Computed values

Q: What does PBEsol on r2SCAN geometries give for Au solute in Mo2N (I41/amd) (rich limits set by the pure elements or spontaneous vacancies, ignoring other compounds) (remark: not checked against measurements; the host's order may not be its lowest; the perfect host can distort, which makes this less sure; a lower, rearranged form of the interstitial may be missing; this route is in doubt)?
A: The equilibrium activation energy of diffusion as an interstitial, from its most stable site (Mo-rich) is 6.23 eV and the equilibrium activation energy of diffusion as an interstitial, from its most stable site (N-rich) is 6.53 eV.

Q: What does transition-state theory with Eckart tunneling on ωB97M-V//ωB97X-D3(BJ) give for the gas-phase silylation TaCl5 + Si2Cl6 → Ta(SiCl3)Cl4 + SiCl4 (remark: not checked against measurements; a far lower saddle may exist)?
A: The log10 of the rate constant in cm³ molecule⁻¹ s⁻¹ (100 °C, high-pressure limit) is -40.2, the log10 of the rate constant in cm³ molecule⁻¹ s⁻¹ (200 °C, high-pressure limit) is -35.0, the log10 of the rate constant in cm³ molecule⁻¹ s⁻¹ (300 °C, high-pressure limit) is -31.6 and the log10 of the rate constant in cm³ molecule⁻¹ s⁻¹ (400 °C, high-pressure limit) is -29.2.

Task: estimate the transition-state theory on rev-vdW-DF2//r2SCAN+rVV10 result for the reaction Cl* + SiH3Cl → H* + SiH2Cl2 on Si(100)-(2×1), with one Cl on each dimer atom (1.18 nm² cell, gas at 10 Pa) (remark: this method missed its lab check on sticking probabilities).
Answer: Arrhenius activation energy of the reaction from the adsorbed state (250 °C) 1.38 eV, log10 of the rate constant of the reaction from the adsorbed state in s⁻¹ (250 °C) -2.2, log10 of the reverse rate constant in s⁻¹ (250 °C) -3.1 and log10 of the reaction probability per collision (250 °C) -16.2

Task: estimate the PBE0-D3(BJ)//ωB97X-D3(BJ) result for the gas-phase ion-pair formation e⁻ + In(vinyl)3 → In(vinyl)2⁺ + C2H3⁻ + e⁻ (remark: not checked against measurements).
Answer: thermochemical threshold energy at 0 K 8.36 eV

Q: What does ωB97X-D3(BJ) give for the reactant complex of the gas-phase ligand exchange Rh(CH2CHCHCH2)Cp + AlCl3 → Rh(CH2CHCHCH2)Cl + AlCpCl2 (singlet)?
A: The Rh-C distance (bond that the reaction breaks) is 2.19 Å, the Rh-C Mayer bond order (bond that the reaction breaks) is 2.21, the Al-Cl distance (bond that the reaction breaks) is 2.14 Å, the Al-Cl Mayer bond order (bond that the reaction breaks) is 1.06, the Rh-Cl distance (bond that the reaction forms) is 3.72 Å and the Rh-Cl Mayer bond order (bond that the reaction forms) is 0.02.

Q: What does r2SCAN+rVV10 give for the reaction C2H3O2* + H2O → AcOH + OH* at a full inhibitor layer of acetic acid (bound by AcOH + OH* → C2H3O2* + H2O; 3.4 per nm²) on amorphous SiO2 film surface with an areal OH density of 4.1/nm² (1.45 nm² cell) (remark: one patch of a glass that a learned potential made; the slab has a lower form)?
A: The length of the new O-Si bond in the product is 1.62 Å.

Q: What does a collision-limit estimate on r2SCAN-D4//PBE0-D3(BJ) give for the gas-phase reaction Hf(NH2)(NMe2)3 → Hf(NH2)(NMe2)2 + NMe2 (remark: not checked against measurements)?
A: The log10 of an upper bound on the high-pressure rate constant in s⁻¹ (200 °C) is -20.3, the log10 of an upper bound on the high-pressure rate constant in s⁻¹ (300 °C) is -13.4 and the log10 of an upper bound on the high-pressure rate constant in s⁻¹ (400 °C) is -8.5.

Q: What does r2SCAN+rVV10 give for a shorted capacitor of tetragonal (P4mm) PbTiO3 (001) between V(001) electrodes (16 cation planes thick, ending in TiO2 below and PbO above, bcc V strained to fit the film, abrupt single-domain model, polarized away from the top interface, planes counted from the interface that the polarization points away from) (remark: not checked against measurements; the electrode is strained by up to 7.9%)?
A: The out-of-plane polar cation-anion offset in cation plane 1 is 0.46 Å, the out-of-plane polar cation-anion offset in cation plane 2 is 0.34 Å, the out-of-plane polar cation-anion offset in cation plane 3 is 0.48 Å, the out-of-plane polar cation-anion offset in cation plane 4 is 0.34 Å, the out-of-plane polar cation-anion offset in cation plane 5 is 0.46 Å and the out-of-plane polar cation-anion offset in cation plane 6 is 0.33 Å.

Task: estimate the r2SCAN+rVV10 result for a reorganized amorphous Si3N4 surface with NH2 and NH terminations after HF adsorption to a coverage of 0.9 nm⁻² (1.16 nm² cell) (remark: a rebuilt layer, which a real surface needn't reach; one patch of a glass that a learned potential made).
Answer: shift of the vacuum level from the unmodified surface (against the potential deep in the slab) -0.18 eV

Task: estimate the B3LYP-D4/C-PCM result for the third transition state in the aqueous cleavage of the Si-O bond of SiF3-OSiH3 (a cluster model of SiO2) by water (helped by F⁻) (3 further explicit waters, etchant at 1 mol/L, associative path; at this point: 2 H transfers).
Answer: Si-O distance (bond to the leaving group) 1.795 Å and magnitude of the imaginary frequency 699 cm-1

Q: What does LAK on r2SCAN geometries give for a Zn atom (bonded to 4 O; 3.41 Å from the defect) at interstitial H (charge -1; as H on metal; nearest metals In at 1.8 Å, In at 1.9 Å, Zn at 2.9 Å, In at 3.0 Å and Zn at 3.4 Å) in amorphous ternary oxide containing indium and zinc in a mole ratio of 2 to 1 (remark: such values missed their lab check; a learned potential made the glass; usually not the lowest form at this charge)?
A: The quadrupole coupling C_Q of ⁶⁷Zn is 17.5 MHz.

Q: What does r2SCAN+rVV10 give for O2 on hydroxylated monoclinic HfO2(-111) with 2.3 terminal and 2.3 bridging OH per nm² (coverage 0.76 per nm², intact)?
A: The net Bader charge on the adsorbate is -0.01 e, the vacuum level shift on adsorption is -0.11 eV and the magnitude of the adsorbate's Hirshfeld spin moment is 1.95 μB.

Task: estimate the r2SCAN+rVV10 result for an MFM capacitor at 0 V (ferroelectric: tetragonal P4mm BaTiO3 (001), both electrodes: Ir (001)) (16 cation planes thick, ending in TiO2 below and BaO above, fcc Ir strained to fit the film, abrupt single-domain model, polarized toward the top interface, planes counted from the interface that the polarization points away from) (remark: not checked against measurements).
Answer: mean cation Bader charge in cation plane 7 2.28 e, mean cation Bader charge in cation plane 8 1.56 e, mean cation Bader charge in cation plane 9 2.28 e, mean cation Bader charge in cation plane 10 1.56 e, mean cation Bader charge in cation plane 11 2.28 e and mean cation Bader charge in cation plane 12 1.56 e

Q: What does r2SCAN+rVV10 give for Cl substituting for Si at the coincidence interface of Pnma NiSi(010) with two sheets of graphene (one solute atom per 1.13 nm², matched at 4:21 surface cells, rotated by 12.6°, graphene strained by 2.4% and 1%) (remark: the same calculation in r2SCAN missed its lab check; an idealized interface, with no sites tried inside the graphene)?
A: The Rice-Wang change in the work of separation per solute atom (negative if embrittling) (solute on the NiSi fracture surface) is -0.61 eV and the change in the work of separation per area (solute on the NiSi fracture surface) is -0.09 J/m².

Task: estimate the ωB97M-V/SMD//B3LYP-D4 result for water-solvated Si(OH)3-N(CH3)2 (before any attack on the bond shown by the dash).
Answer: Si-N Wiberg bond order (bond to the leaving group) 0.79, intrinsic atomic orbital charge on the central Si 1.89 e, intrinsic atomic orbital charge on the leaving N -0.72 e, HOMO energy -8.751 eV and LUMO energy (may be a diffuse state) 0.744 eV

Q: What does r2SCAN-D4//ωB97X-D3(BJ) give for the gas-phase ion-pair formation e⁻ + Zr(NMe2)2(OH) → Zr(NMe2)(OH)⁺ + NMe2⁻ + e⁻ (remark: not checked against measurements)?
A: The thermochemical threshold energy at 0 K is 8.99 eV.